compound & space group & method & result \\
\hline
triclinic C8H12F6N4O6S2Zn & P-1 & r2SCAN+rVV10 & mean electron effective mass 16.00 electron masses \\
Gd2W3O12 & Pba2 & r2SCAN & theoretical band gap 4.7 eV \\
monoclinic Rb2SeS3 & C2/c & r2SCAN+rVV10 shifted to the HSE06 gap & refractive index at long wavelengths 2.56; electronic permittivity 6.54; birefringence at long wavelengths 1.234; birefringence at 589 nm 0.678; onset of direct absorption at 1 per μm 1.84 eV; theoretical onset above band gap 0.09 eV \\
aragonite-type europous carbonate & - & r2SCAN shifted to the HSE06 gap & refractive index at long wavelengths 1.80; electronic permittivity 3.23; refractive index at 589 nm 1.87; birefringence at long wavelengths 0.133; birefringence at 589 nm 0.122; onset of direct absorption at 1 per μm 2.68 eV \\
rhombohedral La4Ti3O12 & R-3 & r2SCAN & mean Bader charge (La) 2.17 e; mean Bader charge (Ti) 2.30 e; mean Bader charge (O) -1.30 e \\
trigonal BaVMo2O8 & P-3m1 & r2SCAN+U & site moments (V) 2.01 μB; site moments (Mo) 0.11 μB \\
NaTlMg2F6 & P4/mmm & r2SCAN & nearest neighbours (Mg–F) 1.93 Å; nearest neighbours (Na–F) 2.73 Å; nearest neighbours (Tl–F) 2.82 Å \\
rhombohedral RaCo2(PO4)2 & R-3 & r2SCAN+U shifted to the HSE06 gap & refractive index at long wavelengths 1.74; electronic permittivity 3.04; refractive index at 589 nm 1.76; birefringence at long wavelengths 0.010; birefringence at 589 nm 0.011; Abbe number 55 \\